Simulation summary

With r2SCAN shifted to the HSE06 gap, we obtain for strontium platinum oxide (Sr2Pt3O8) in R-3m a n⊥c (λ = 589 nm) of 2.37 and a refractive index at 589 nm for light polarized along c of 2.09.
Calculations on LaYGeS in R3m with r2SCAN+rVV10 yield a main component Vzz of the EFG tensor at Ge of -0.25 ×10²¹ V/m², a Ge-site field-gradient asymmetry parameter of 0.00, a magnitude of the Ge quadrupole coupling constant of 1.17 MHz, a highest nuclear quadrupole resonance frequency of germanium of 0.195 MHz, a main component Vzz of the EFG tensor at S of -1.87 ×10²¹ V/m² and a S-site field-gradient asymmetry parameter of 0.00.
With r2SCAN+SOC, we obtain for TlLaGeS4 in P21/m a bandgap (r2SCAN, SOC included) of 2.30 eV.
Calculations on Cs2CO3 in Pnma with r2SCAN (remark: elastically unstable) yield a ρ of 4.12 g cm⁻³. Experiment gives Cs2CO3 (monoclinic, P21/c) a density of 4.24 g/cm³ (298 K).
Calculations on CsUP3O11 in P21/c with r2SCAN yield an electron occupation of the 3p subshell per phosphorus atom of 1.1, an occupied P 3p band centre relative to the VBM of -5.66 eV, an electron occupation of the 2p subshell per oxygen atom of 4.8 and an occupied O 2p band centre relative to the VBM of -2.73 eV.
With r2SCAN, we obtain for Zr2TiNi2Pd2As4 in Pm an average Bader charge of Zr of 1.65 e, an average Bader charge of Ti of 1.43 e, an average Bader charge of Ni of -0.15 e, an average Bader charge of Pd of -0.51 e and an average Bader charge of As of -0.85 e.
With r2SCAN, we obtain for Sr2TiRuO6 in P4/mmm a B0 of 192 GPa.
With r2SCAN, we obtain for RbVO2(SeO4)·3H2O in P21 an elastic shear modulus of 17.0 GPa, an elastic modulus of 43.1 GPa, a Poisson coefficient of 0.27, a ρ of 2.94 g cm⁻³, a B of 28.2 GPa and a universal anisotropy index (5G_V/GR + KV/KR − 6) of 1.5.
With r2SCAN, we obtain for YPd2Zn10 in Fmmm an electron occupation of the 4d subshell per yttrium atom of 2.7, an occupied Y 4d band center relative to the Fermi level of -2.20 eV, an electron occupation of the 4d subshell per palladium atom of 9.5, an occupied Pd 4d band center relative to the Fermi level of -3.40 eV, an electron occupation of the 3d subshell per zinc atom of 10 and an occupied Zn 3d band center relative to the Fermi level of -7.54 eV.
Calculations on Mg6Pd2Pt in P-3m1 with r2SCAN yield a theoretical Eg^SOC of 0.00 eV.
Calculations on Ba3As2S7 in C2/c with r2SCAN+rVV10 yield a nearest-neighbour S–S distance of 2.07 Å, a first-neighbor distance r(As–S) of 2.21 Å and a first-neighbor distance r(Ba–S) of 3.14 Å.
Calculations on the Zr-Pt-Al compound Zr3PtAl3 in Cmcm with r2SCAN yield a Fermi-level density of states g(EF) in the presence of SOC of 0.54 per eV per atom and an atomisation energy per atom including spin-orbit effects of 5.38 eV per atom.
With r2SCAN, we obtain for palladium silver arsenide (Pd3Ag2As2) in C2/m a Pd 4d partial density of states at the Fermi level per eV per Pd atom of 0.22, an Ag 4d partial density of states at the Fermi level per eV per Ag atom of 0.046, an As 4s partial density of states at the Fermi level per eV per As atom of 0.045 and an As 4p partial density of states at the Fermi level per eV per As atom of 0.45.
Calculations on niobium iron boride (NbFeB) in P-62m with r2SCAN yield a resistivity × MFP, worst axis of 36.5 ×10⁻¹⁶ Ω m² and a transport spin polarization of -13 %.
Calculations on V4CoRu5 in P4/mmm with r2SCAN yield an imaginary part of the interband dielectric function at 3 eV of 34 and an imaginary part of the interband dielectric function at 5 eV of 11.
With r2SCAN, we obtain for strontium calcium tungsten oxide (SrCa2WO6) in R-3 a magnitude of the Ca quadrupole coupling constant of 3.56 MHz, a highest nuclear quadrupole resonance frequency of calcium of 0.762 MHz, a main component Vzz of the EFG tensor at W of -7.37 ×10²¹ V/m², a W-site field-gradient asymmetry parameter of 0.00, a main component Vzz of the EFG tensor at O of -1.27 ×10²¹ V/m² and an O-site field-gradient asymmetry parameter of 0.46.